Relaxed structures from a DFT study of V on Si's site at the perfect 60° dislocation in Si (Fd-3m)

They can include metastable forms and reference structures, such as a clean host or a free molecule. Learned potentials proposed many of the starting structures, and made any amorphous part.

The defect in the dipole's cell (Si575V, charge -1, net moment 2 μB), relaxed in r2SCAN:
576
Lattice="18.2425 -18.9558 -1.0481 21.6862 18.9558 0.6063 0 0 15.3992" pbc="T T T"
Si 23.83 -0.398 -0.183
Si 25.97 0.445 -0.194
Si 17.627 -2.761 -0.062
Si 19.819 -16.2 0.012
Si 22.104 -15.406 0.023
Si 22.263 -5.92 0.047
Si 15.477 -3.597 0.007
Si 22.108 -3.556 -0.036
Si 24.315 -2.737 -0.018
Si 15.533 -15.36 0.08
Si 15.67 -13.032 0.145
Si 22.271 -13.038 0.072
Si 24.543 -12.279 0.112
Si 17.867 -12.218 0.093
Si 17.903 -9.868 0.109
Si 24.586 -9.887 0.108
Si 20.11 -9.072 0.083
Si 13.498 -6.832 0.147
Si 20.053 -6.713 0.05
Si 26.822 -6.678 0.118
Si 15.64 -5.949 0.088
Si 29.035 -3.377 0.126
Si 11.296 -3.178 0.144
Si 13.54 -9.15 0.178
Si 26.838 -9.095 0.165
Si 29.064 -5.806 0.178
Si 11.342 -9.885 0.344
Si 31.422 -2.746 0.326
Si 10.892 -0.93 0.331
Si 32.128 -0.526 0.394
Si 9.126 -6.141 0.484
Si 38.777 -0.414 0.51
V 34.381 0.43 0.519
Si 6.912 -6.786 0.605
Si 9.141 -3.856 0.588
Si 4.985 -2.747 0.756
Si 35.052 2.797 0.82
Si 30.809 3.827 0.894
Si 33.035 6.764 0.884
Si 5.431 -0.412 0.969
Si 7.707 0.309 1.039
Si 1.131 0.414 0.972
Si 30.821 6.115 1.003
Si 29.066 0.925 1.14
Si 8.4 2.617 1.133
Si 28.6 9.863 1.142
Si 28.648 3.165 1.339
Si 10.843 3.287 1.341
Si 10.842 5.74 1.295
Si 26.442 6.82 1.338
Si 13.087 9.056 1.311
Si 26.398 9.138 1.308
Si 24.297 13.071 1.348
Si 17.68 5.911 1.43
Si 24.301 5.937 1.394
Si 13.095 6.631 1.357
Si 19.891 6.711 1.428
Si 19.836 9.074 1.397
Si 15.343 9.86 1.369
Si 22.047 9.881 1.374
Si 22.09 12.241 1.393
Si 15.385 12.255 1.364
Si 17.656 13.033 1.406
Si 17.81 15.404 1.448
Si 24.449 15.423 1.417
Si 15.626 2.724 1.494
Si 22.316 2.749 1.539
Si 17.834 3.546 1.512
Si 24.467 3.583 1.472
Si 20.099 16.198 1.471
Si 13.976 -0.458 1.674
Si 20.543 -0.411 1.725
Si 27.207 -0.294 1.746
Si 16.115 0.387 1.662
Si 22.72 0.406 1.732
Si 18.757 -3.565 1.88
Si 25.538 -3.5 1.942
Si 14.375 -2.808 1.926
Si 20.941 -2.759 1.867
Si 16.541 -16.219 1.975
Si 18.77 -15.39 1.955
Si 18.937 -13.03 2.007
Si 21.173 -12.234 2
Si 21.221 -9.867 2.008
Si 16.799 -9.089 2.041
Si 23.458 -9.081 2.023
Si 16.739 -6.738 2.015
Si 23.418 -6.7 1.985
Si 18.923 -5.924 1.968
Si 25.651 -5.887 2.02
Si 12.362 -3.907 2.048
Si 27.777 -2.619 1.995
Si 14.582 -12.246 2.078
Si 14.614 -9.913 2.103
Si 27.972 -9.929 2.109
Si 30.223 -6.63 2.13
Si 12.434 -6.189 2.125
Si 32.513 -5.885 2.238
Si 31.212 0.685 2.224
Si 10.238 -9.164 2.308
Si 32.618 -3.5 2.258
Si 34.956 -2.707 2.308
Si 10.228 -6.864 2.368
Si 8.122 -2.951 2.548
Si 35.526 -0.365 2.462
Si 37.785 0.402 2.465
Si 5.863 -5.965 2.553
Si 5.935 -3.637 2.649
Si 31.795 2.917 2.742
Si 33.98 3.672 2.692
Si 10.845 -0.897 2.776
Si 34.054 5.987 2.808
Si 2.182 -0.394 2.897
Si 4.473 0.404 2.937
Si 8.567 -0.669 2.959
Si 4.952 2.741 2.996
Si 29.725 6.82 2.976
Si 29.701 9.124 3.038
Si 7.299 3.462 3.061
Si 7.419 5.853 3.093
Si 27.556 6.049 3.243
Si 9.708 6.593 3.197
Si 11.961 9.895 3.218
Si 25.309 9.938 3.226
Si 12.152 2.623 3.321
Si 14.289 5.875 3.303
Si 16.523 6.691 3.341
Si 23.194 6.729 3.317
Si 16.482 9.071 3.304
Si 23.137 9.084 3.292
Si 18.72 9.864 3.321
Si 18.765 12.234 3.327
Si 25.341 12.264 3.259
Si 21.006 13.036 3.328
Si 25.567 2.794 3.414
Si 14.399 3.493 3.382
Si 21.181 3.559 3.444
Si 27.653 3.724 3.37
Si 21.01 5.917 3.36
Si 21.176 15.398 3.383
Si 23.423 16.224 3.37
Si 12.69 0.305 3.502
Si 18.998 2.748 3.459
Si 17.224 -0.422 3.629
Si 19.388 0.401 3.621
Si 23.934 -0.39 3.678
Si 26.105 0.484 3.674
Si 22.107 -3.553 3.814
Si 17.635 -2.765 3.795
Si 24.321 -2.74 3.836
Si 19.832 -16.192 3.867
Si 15.47 -15.425 3.906
Si 22.111 -15.393 3.876
Si 22.276 -13.027 3.923
Si 17.843 -12.247 3.94
Si 20.102 -9.083 3.932
Si 20.05 -6.718 3.898
Si 15.639 -5.953 3.944
Si 22.262 -5.921 3.897
Si 15.488 -3.599 3.853
Si 11.219 -2.998 3.858
Si 15.633 -13.071 3.98
Si 24.548 -12.267 3.96
Si 17.89 -9.887 3.958
Si 24.594 -9.874 3.956
Si 26.849 -9.077 4.014
Si 26.838 -6.652 3.967
Si 29.088 -5.765 4.025
Si 29.081 -3.314 3.973
Si 13.542 -9.176 4.061
Si 13.511 -6.867 4.054
Si 11.332 -9.885 4.213
Si 31.505 -2.638 4.174
Si 32.067 -0.301 4.194
Si 9.135 -6.097 4.321
Si 34.412 0.42 4.336
Si 6.922 -6.759 4.446
Si 9.133 -3.798 4.412
Si 38.818 -0.416 4.368
Si 5.011 -2.75 4.622
Si 34.925 2.748 4.574
Si 1.143 0.423 4.826
Si 30.824 3.766 4.753
Si 33.011 6.769 4.76
Si 5.533 -0.424 4.859
Si 30.808 6.069 4.862
Si 7.878 0.288 4.976
Si 8.434 2.623 4.994
Si 28.602 9.887 4.986
Si 10.849 5.745 5.15
Si 26.429 6.858 5.131
Si 26.395 9.169 5.128
Si 10.858 3.295 5.2
Si 24.301 5.942 5.237
Si 13.1 6.633 5.209
Si 13.089 9.057 5.162
Si 19.836 9.073 5.247
Si 15.345 9.858 5.221
Si 22.048 9.881 5.225
Si 15.39 12.25 5.215
Si 22.092 12.242 5.243
Si 24.304 13.067 5.209
Si 15.616 2.725 5.341
Si 28.731 2.986 5.32
Si 24.455 3.586 5.326
Si 17.677 5.907 5.281
Si 19.89 6.708 5.281
Si 17.658 13.031 5.252
Si 17.807 15.406 5.275
Si 24.466 15.422 5.279
Si 20.099 16.2 5.313
Si 22.308 2.753 5.382
Si 17.831 3.54 5.363
Si 13.845 -0.502 5.497
Si 16.012 0.377 5.497
Si 22.72 0.409 5.545
Si 20.555 -0.413 5.554
Si 18.76 -3.57 5.733
Si 20.942 -2.761 5.718
Si 27.253 -0.318 5.674
Si 16.508 -16.227 5.816
Si 18.752 -15.399 5.799
Si 23.416 -6.705 5.835
Si 18.929 -5.929 5.819
Si 12.289 -3.736 5.812
Si 25.541 -3.507 5.793
Si 14.377 -2.81 5.764
Si 18.927 -13.039 5.856
Si 14.595 -12.272 5.93
Si 21.167 -12.24 5.851
Si 21.217 -9.872 5.858
Si 16.8 -9.093 5.891
Si 23.456 -9.085 5.873
Si 16.745 -6.739 5.865
Si 12.384 -6.06 5.943
Si 25.65 -5.891 5.872
Si 27.788 -2.639 5.851
Si 14.628 -9.947 5.961
Si 27.976 -9.918 5.959
Si 30.229 -6.614 5.978
Si 32.517 -5.87 6.08
Si 32.637 -3.477 6.109
Si 10.236 -9.134 6.159
Si 10.216 -6.834 6.214
Si 34.981 -2.745 6.172
Si 31.376 0.651 6.213
Si 35.455 -0.405 6.251
Si 37.749 0.391 6.285
Si 5.881 -5.961 6.41
Si 8.183 -2.951 6.422
Si 29.098 0.884 6.403
Si 5.979 -3.63 6.514
Si 34.007 3.628 6.549
Si 31.821 2.933 6.634
Si 34.073 5.954 6.642
Si 2.175 -0.392 6.734
Si 4.443 0.416 6.751
Si 4.957 2.747 6.84
Si 29.714 6.84 6.815
Si 8.769 -0.727 6.917
Si 7.303 3.479 6.902
Si 7.421 5.866 6.939
Si 29.702 9.142 6.879
Si 9.71 6.604 7.045
Si 27.584 3.892 7.13
Si 27.506 6.174 7.059
Si 23.142 9.086 7.143
Si 11.964 9.906 7.066
Si 25.327 9.913 7.086
Si 25.359 12.25 7.114
Si 12.155 2.592 7.18
Si 14.396 3.482 7.236
Si 14.286 5.867 7.156
Si 21.019 5.914 7.209
Si 16.52 6.685 7.192
Si 23.203 6.731 7.167
Si 16.481 9.065 7.153
Si 18.718 9.861 7.169
Si 18.764 12.231 7.173
Si 21.003 13.032 7.176
Si 21.167 15.395 7.227
Si 23.41 16.227 7.211
Si 19.001 2.747 7.309
Si 25.569 2.795 7.251
Si 21.186 3.554 7.297
Si 17.223 -0.419 7.444
Si 12.753 0.278 7.426
Si 23.826 -0.401 7.514
Si 19.4 0.399 7.45
Si 25.966 0.443 7.502
Si 17.625 -2.761 7.638
Si 19.822 -16.199 7.713
Si 22.109 -15.403 7.724
Si 22.259 -5.925 7.747
Si 15.476 -3.597 7.707
Si 22.106 -3.56 7.663
Si 24.314 -2.739 7.681
Si 15.483 -15.431 7.772
Si 15.636 -13.08 7.841
Si 22.275 -13.034 7.773
Si 24.549 -12.271 7.812
Si 17.842 -12.249 7.792
Si 17.889 -9.89 7.809
Si 24.594 -9.876 7.807
Si 20.1 -9.085 7.782
Si 13.497 -6.831 7.848
Si 20.048 -6.722 7.75
Si 26.843 -6.649 7.818
Si 15.639 -5.949 7.788
Si 29.096 -3.304 7.832
Si 11.296 -3.177 7.845
Si 13.539 -9.149 7.879
Si 26.85 -9.076 7.865
Si 29.095 -5.759 7.88
Si 11.34 -9.88 8.049
Si 31.539 -2.635 8.039
Si 10.892 -0.929 8.032
Si 32.231 -0.325 8.137
Si 9.124 -6.138 8.188
Si 38.789 -0.419 8.212
Si 34.506 0.4 8.21
Si 6.911 -6.789 8.306
Si 9.14 -3.853 8.291
Si 34.949 2.736 8.444
Si 4.985 -2.748 8.456
Si 30.803 3.836 8.598
Si 33.027 6.77 8.591
Si 5.437 -0.413 8.671
Si 7.711 0.309 8.739
Si 1.143 0.413 8.674
Si 30.813 6.123 8.704
Si 29.05 0.916 8.848
Si 8.403 2.618 8.834
Si 28.6 9.859 8.844
Si 28.645 3.165 9.037
Si 10.845 3.288 9.041
Si 10.844 5.741 8.994
Si 26.441 6.82 9.036
Si 13.088 9.058 9.01
Si 26.397 9.138 9.007
Si 24.298 13.07 9.047
Si 17.681 5.909 9.128
Si 24.3 5.936 9.094
Si 13.097 6.632 9.056
Si 19.892 6.708 9.126
Si 19.837 9.071 9.092
Si 15.345 9.86 9.067
Si 22.047 9.881 9.073
Si 22.09 12.242 9.091
Si 15.389 12.254 9.062
Si 17.662 13.022 9.102
Si 17.823 15.392 9.147
Si 24.448 15.422 9.116
Si 15.627 2.723 9.193
Si 22.317 2.748 9.239
Si 17.835 3.545 9.212
Si 24.468 3.583 9.173
Si 20.11 16.192 9.17
Si 13.977 -0.458 9.374
Si 20.541 -0.413 9.423
Si 16.116 0.387 9.361
Si 22.718 0.405 9.43
Si 27.187 -0.293 9.45
Si 18.756 -15.399 9.649
Si 18.755 -3.568 9.578
Si 25.543 -3.498 9.638
Si 14.375 -2.808 9.627
Si 20.938 -2.761 9.565
Si 16.519 -16.236 9.676
Si 18.928 -13.038 9.706
Si 21.167 -12.238 9.698
Si 21.219 -9.871 9.707
Si 16.794 -9.098 9.739
Si 23.456 -9.081 9.722
Si 16.736 -6.744 9.713
Si 23.419 -6.701 9.683
Si 18.92 -5.928 9.667
Si 25.653 -5.884 9.719
Si 12.362 -3.906 9.748
Si 27.784 -2.61 9.693
Si 14.576 -12.263 9.775
Si 14.61 -9.926 9.8
Si 27.974 -9.925 9.808
Si 30.227 -6.624 9.829
Si 12.433 -6.188 9.825
Si 32.517 -5.886 9.934
Si 10.237 -9.164 10.013
Si 32.635 -3.5 9.971
Si 34.982 -2.764 10.036
Si 31.171 0.704 9.962
Si 10.228 -6.863 10.071
Si 35.494 -0.431 10.117
Si 8.121 -2.949 10.249
Si 37.765 0.381 10.159
Si 5.862 -5.965 10.253
Si 5.934 -3.638 10.349
Si 33.964 3.608 10.395
Si 10.846 -0.897 10.477
Si 31.759 2.928 10.466
Si 34.056 5.941 10.486
Si 2.186 -0.396 10.6
Si 4.476 0.404 10.637
Si 8.568 -0.668 10.661
Si 4.954 2.741 10.696
Si 29.726 6.816 10.685
Si 29.701 9.121 10.742
Si 7.3 3.463 10.76
Si 7.421 5.854 10.793
Si 27.553 6.052 10.942
Si 9.71 6.596 10.895
Si 11.962 9.898 10.916
Si 25.308 9.938 10.926
Si 12.152 2.623 11.021
Si 14.289 5.873 11.002
Si 16.524 6.688 11.04
Si 23.194 6.729 11.017
Si 16.484 9.067 11.001
Si 23.136 9.085 10.992
Si 18.723 9.855 11.017
Si 18.77 12.222 11.023
Si 25.34 12.264 10.959
Si 21.008 13.033 11.028
Si 25.568 2.796 11.117
Si 14.4 3.492 11.082
Si 21.181 3.558 11.144
Si 27.653 3.729 11.069
Si 21.01 5.917 11.059
Si 21.176 15.397 11.091
Si 23.424 16.223 11.072
Si 12.691 0.304 11.202
Si 18.998 2.748 11.159
Si 17.225 -0.423 11.329
Si 19.388 0.4 11.321
Si 23.927 -0.391 11.378
Si 26.094 0.484 11.38
Si 22.106 -3.555 11.51
Si 17.635 -2.766 11.494
Si 24.319 -2.741 11.531
Si 19.821 -16.195 11.563
Si 15.464 -15.435 11.61
Si 22.104 -15.396 11.572
Si 22.273 -13.03 11.62
Si 17.839 -12.252 11.639
Si 20.099 -9.085 11.63
Si 20.048 -6.72 11.596
Si 15.639 -5.955 11.643
Si 22.26 -5.923 11.594
Si 15.488 -3.601 11.552
Si 11.219 -2.998 11.558
Si 15.629 -13.08 11.68
Si 24.545 -12.269 11.658
Si 17.887 -9.891 11.657
Si 24.592 -9.877 11.654
Si 26.847 -9.08 11.712
Si 26.836 -6.655 11.665
Si 29.085 -5.769 11.725
Si 29.076 -3.318 11.672
Si 13.543 -9.181 11.758
Si 13.511 -6.871 11.751
Si 11.339 -9.908 11.904
Si 31.498 -2.651 11.877
Si 32.057 -0.315 11.898
Si 9.135 -6.096 12.022
Si 34.406 0.391 11.998
Si 6.922 -6.759 12.147
Si 9.133 -3.797 12.112
Si 38.793 -0.419 12.08
Si 5.01 -2.749 12.322
Si 34.925 2.717 12.286
Si 1.127 0.42 12.517
Si 30.832 3.758 12.494
Si 33.024 6.738 12.452
Si 5.532 -0.424 12.56
Si 30.814 6.063 12.571
Si 7.877 0.288 12.677
Si 8.433 2.623 12.694
Si 28.602 9.887 12.687
Si 10.848 5.743 12.848
Si 26.429 6.86 12.833
Si 26.394 9.17 12.828
Si 10.858 3.294 12.899
Si 24.301 5.944 12.938
Si 13.099 6.63 12.907
Si 13.088 9.053 12.86
Si 19.836 9.073 12.948
Si 15.344 9.851 12.917
Si 22.048 9.88 12.925
Si 15.389 12.24 12.912
Si 22.092 12.242 12.945
Si 17.662 13.005 12.948
Si 24.303 13.066 12.91
Si 15.616 2.724 13.04
Si 28.726 2.993 13.02
Si 24.456 3.589 13.028
Si 17.677 5.907 12.981
Si 19.89 6.707 12.981
Si 17.816 15.367 13.005
Si 24.465 15.421 12.982
Si 20.097 16.192 13.026
Si 22.308 2.754 13.083
Si 17.831 3.54 13.063
Si 13.845 -0.503 13.197
Si 16.012 0.376 13.196
Si 22.719 0.411 13.248
Si 20.555 -0.413 13.255
Si 18.761 -3.571 13.432
Si 20.943 -2.761 13.416
Si 27.245 -0.324 13.375
Si 16.502 -16.23 13.524
Si 18.745 -15.402 13.497
Si 21.165 -12.242 13.548
Si 23.412 -6.708 13.533
Si 18.929 -5.929 13.518
Si 12.29 -3.738 13.511
Si 25.53 -3.513 13.487
Si 14.378 -2.811 13.464
Si 27.772 -2.652 13.546
Si 18.926 -13.039 13.555
Si 14.591 -12.28 13.631
Si 21.216 -9.873 13.556
Si 16.799 -9.095 13.589
Si 23.453 -9.088 13.571
Si 16.745 -6.741 13.563
Si 12.386 -6.062 13.641
Si 25.645 -5.898 13.57
Si 14.626 -9.953 13.658
Si 27.971 -9.926 13.657
Si 30.22 -6.631 13.676
Si 10.241 -9.144 13.85
Si 32.509 -5.888 13.775
Si 32.615 -3.505 13.812
Si 10.22 -6.841 13.908
Si 34.961 -2.764 13.87
Si 35.423 -0.435 13.915
Si 31.356 0.603 13.931
Si 37.713 0.389 13.993
Si 5.88 -5.96 14.109
Si 8.183 -2.95 14.122
Si 29.082 0.893 14.087
Si 5.979 -3.629 14.213
Si 34.04 3.578 14.297
Si 34.075 5.917 14.338
Si 2.162 -0.39 14.429
Si 4.433 0.416 14.447
Si 31.843 2.884 14.358
Si 4.95 2.746 14.537
Si 29.718 6.841 14.519
Si 8.768 -0.726 14.617
Si 7.298 3.477 14.6
Si 7.417 5.862 14.638
Si 29.705 9.142 14.579
Si 9.707 6.598 14.744
Si 27.585 3.897 14.834
Si 27.508 6.178 14.76
Si 23.142 9.086 14.843
Si 11.959 9.895 14.764
Si 25.326 9.913 14.786
Si 25.358 12.25 14.815
Si 12.154 2.591 14.88
Si 14.396 3.482 14.935
Si 14.285 5.867 14.855
Si 21.018 5.916 14.911
Si 16.519 6.685 14.892
Si 23.203 6.732 14.868
Si 16.48 9.065 14.854
Si 18.717 9.86 14.872
Si 18.762 12.229 14.88
Si 21.002 13.031 14.878
Si 21.168 15.393 14.936
Si 23.408 16.228 14.913
Si 19.001 2.747 15.009
Si 25.572 2.797 14.953
Si 21.185 3.555 14.998
Si 17.223 -0.419 15.144
Si 12.753 0.277 15.125
Si 19.4 0.4 15.151
